* thallium lanthanum telluride (TlLa4Te3) in I4/mmm, (001) surface: r²SCAN (remark: on the TlLa2Te side of (001), next to La and Tl) energy barrier for H2 dissociation from the molecularly adsorbed state (r²SCAN) 0.77 eV, r2SCAN E_act for surface dissociation of H2 (gas-phase initial state) 0.595 eV, final-state energy for H2 dissociation onto adjacent sites (r2SCAN) 0.12 eV, r2SCAN transition-state energy for H2 dissociation 0.59 eV
* lanthanum copper oxide (La2Cu2O5) in Pbam, (010) surface: r²SCAN (remark: on (010), next to Cu, La and O) energy barrier for H2 dissociation from the molecularly adsorbed state (r²SCAN) 0.81 eV, r2SCAN E_act for surface dissociation of H2 (gas-phase initial state) 0.71 eV, r2SCAN transition-state energy for H2 dissociation 0.71 eV
* lutetium hafnium nitride (Lu4HfN5) in I4/mmm, (001) surface: r²SCAN (remark: on the first side of (001), next to Lu and N) energy barrier for H2 dissociation from the molecularly adsorbed state (r²SCAN) 0.47 eV, r2SCAN E_act for surface dissociation of H2 (gas-phase initial state) 0.38 eV, final-state energy for H2 dissociation onto adjacent sites (r2SCAN) 0.16 eV, r2SCAN transition-state energy for H2 dissociation 0.38 eV
* Ag2HgGeSe3S in Cm, (010) surface: r²SCAN (remark: on (010), next to Hg and Se) energy barrier for H2 dissociation from the molecularly adsorbed state (r²SCAN) 0.98 eV, r2SCAN E_act for surface dissociation of H2 (gas-phase initial state) 0.925 eV, r2SCAN transition-state energy for H2 dissociation 0.92 eV
* zinc-blende ZnSe in F-43m, (110) surface: r²SCAN (remark: on (110), next to Se and Zn) energy barrier for H2 dissociation from the molecularly adsorbed state (r²SCAN) 1.21 eV, r2SCAN E_act for surface dissociation of H2 (gas-phase initial state) 1.164 eV, final-state energy for H2 dissociation onto adjacent sites (r2SCAN) 1.02 eV, r2SCAN transition-state energy for H2 dissociation 1.16 eV
* Mg-Zr-Sn compound Mg2ZrSn in P4/mmm, (111) surface: r²SCAN (remark: on (111), next to Zr) energy barrier for H2 dissociation from the molecularly adsorbed state (r²SCAN) 0.15 eV, r2SCAN transition-state energy for H2 dissociation -0.51 eV
* Ca-Mg-Ga compound CaMg6Ga2 in P4/mmm, (112) surface: r²SCAN (remark: on (112), next to Ca, Ga and Mg) energy barrier for H2 dissociation from the molecularly adsorbed state (r²SCAN) 0.44 eV, r2SCAN E_act for surface dissociation of H2 (gas-phase initial state) 0.343 eV, final-state energy for H2 dissociation onto adjacent sites (r2SCAN) -0.42 eV, r2SCAN transition-state energy for H2 dissociation 0.34 eV
* Dy-Hg-Tl compound Dy3Hg5Tl in P63/mcm, (10-10) surface: r²SCAN (remark: on the DyHg2 side of (10−10), next to Dy) energy barrier for H2 dissociation from the molecularly adsorbed state (r²SCAN) 0.33 eV, r2SCAN E_act for surface dissociation of H2 (gas-phase initial state) 0.092 eV, r2SCAN transition-state energy for H2 dissociation 0.09 eV
* LaPdSn2 in Cmcm, (131) surface: r²SCAN (remark: on (131), next to La and Sn) energy barrier for H2 dissociation from the molecularly adsorbed state (r²SCAN) 0.53 eV, r2SCAN E_act for surface dissociation of H2 (gas-phase initial state) 0.391 eV, final-state energy for H2 dissociation onto adjacent sites (r2SCAN) 0.00 eV, r2SCAN transition-state energy for H2 dissociation 0.39 eV
* Fe-Ga compound Fe8Ga in R-3, (10-11) surface: r²SCAN (remark: on (10−11), next to Fe) energy barrier for H2 dissociation from the molecularly adsorbed state (r²SCAN) 0.10 eV, r2SCAN transition-state energy for H2 dissociation -0.16 eV
* Hf-Zn compound Hf2Zn in I4/mmm, (001) surface: r²SCAN (remark: on the Hf side of (001), next to Hf) energy barrier for H2 dissociation from the molecularly adsorbed state (r²SCAN) 0.18 eV, final-state energy for H2 dissociation onto adjacent sites (r2SCAN) -1.61 eV, r2SCAN transition-state energy for H2 dissociation -0.25 eV
* magnesium cadmium selenide (MgCd2Se3) in Imm2, (010) surface: r²SCAN (remark: on (010), next to Cd and Se) energy barrier for H2 dissociation from the molecularly adsorbed state (r²SCAN) 1.28 eV, r2SCAN E_act for surface dissociation of H2 (gas-phase initial state) 1.217 eV, final-state energy for H2 dissociation onto adjacent sites (r2SCAN) 1.05 eV, r2SCAN transition-state energy for H2 dissociation 1.22 eV
* DySe2 in P4/nmm, (001) surface: r²SCAN (remark: on (001), next to Dy and Se) energy barrier for H2 dissociation from the molecularly adsorbed state (r²SCAN) 2.03 eV, r2SCAN E_act for surface dissociation of H2 (gas-phase initial state) 1.93 eV, final-state energy for H2 dissociation onto adjacent sites (r2SCAN) 1.85 eV, r2SCAN transition-state energy for H2 dissociation 1.93 eV
* La-Mg-Zn compound LaMg5Zn2 in Immm, (103) surface: r²SCAN (remark: on (103), next to La, Mg and Zn) energy barrier for H2 dissociation from the molecularly adsorbed state (r²SCAN) 0.23 eV, r2SCAN E_act for surface dissociation of H2 (gas-phase initial state) 0.101 eV, final-state energy for H2 dissociation onto adjacent sites (r2SCAN) -0.79 eV, r2SCAN transition-state energy for H2 dissociation 0.10 eV
* PaSnSb in I4/mmm, (001) surface: r²SCAN (remark: on (001), next to Pa and Sb) energy barrier for H2 dissociation from the molecularly adsorbed state (r²SCAN) 1.05 eV, r2SCAN E_act for surface dissociation of H2 (gas-phase initial state) 0.896 eV, final-state energy for H2 dissociation onto adjacent sites (r2SCAN) 0.60 eV, r2SCAN transition-state energy for H2 dissociation 0.90 eV
* GdAlO3 perovskite in Pnma, (121) surface: r²SCAN (remark: on (121), next to Al and O) energy barrier for H2 dissociation from the molecularly adsorbed state (r²SCAN) 0.58 eV, r2SCAN E_act for surface dissociation of H2 (gas-phase initial state) 0.481 eV, r2SCAN transition-state energy for H2 dissociation 0.48 eV